Simulation summary

compound  space group  system  method  result  expt.
ScNi<sub>4</sub>Cu<sub>3</sub>O<sub>12</sub>  Im-3, #204  -  r2SCAN+DMFT at 600 K  magnetic-ion contribution to the states at the poorer edge of the DMFT gap (0 if there is no gap or a wide band sets it) 0.00 %  -
Ga<sub>4</sub>In<sub>2</sub>O<sub>9</sub>  P-1, #2  -  G0W0 from r2SCAN (with r2SCAN's spin-orbit coupling added)  minimum vertical band gap from one-shot GW with spin-orbit coupling 4.25 eV; calculated direct QP gap minus fundamental QP gap (G_0W_0, SOC included) 0.06 eV  -
Sr3MoN4  Pbca  -  HSE06  calculated minimum direct energy gap 3.28 eV; theoretical density 4.68 g/cm³; E<sub>hull</sub> (compound itself excluded from the hull) -62 meV atom⁻¹  -
MnCo  P4/mmm  -  revTPSS  formation energy from the elements -0.13 eV/atom  -
Cu3Au-type InZr<sub>3</sub>  -  -  r2SCAN  theoretical density 7.24 g/cm³; E<sub>hull</sub> (compound itself excluded from the hull) -42 meV atom⁻¹; energy of cohesion 5.16 eV/atom; D(E<sub>F</sub>) 0.70 per eV per atom  -
(11-20)-oriented OsNa<sub>2</sub>O<sub>4</sub> surface  P-62m, #189  -  r2SCAN+rVV10  surface energy per unit area 0.65 J/m2  -
orthorhombic MnYO<sub>3</sub>  -  -  r2SCAN  magnetization M 0.00 μ_B/atom  MnYO3 (hexagonal, P63cm): saturation moment per atom = 0.04 μB (in a saturating field, average per Mn over oxygen-deficient strained film on Al2O3 with coexisting ferromagnetic and antiferromagnetic regions, SQUID magnetometry)
ScNiSi3  Cmmm  (100) surface, no spin  r2SCAN  work function Φ 4.64 eV  -
Pb<sub>2</sub>Pt<sub>3</sub>Se<sub>2</sub>  Cmcm, #63  -  r2SCAN+rVV10  volume per atom 22.5 Å³ per atom  -
VAl<sub>2</sub>Te<sub>4</sub>  P-3m1, #164  double counting: fixed, bands: r2scan, kelvin: 600  r2SCAN+DMFT at 600 K with a fixed double counting, paramagnetic  band gap of the paramagnetic state from DMFT 1.8 eV; long-lived local magnetic moment (DMFT) 3.03 μB; equal-time local moment from DMFT 3.171 μB  -
Gd<sub>4</sub>Te<sub>7</sub>  P-4m2, #115  -  HSE06  calculated E<sub>g</sub> 0.00 eV  -
Co<sub>4</sub>Fe<sub>5</sub>  I4/mmm, #139  -  r2SCAN  magnetization M 2.39 μ_B/atom  -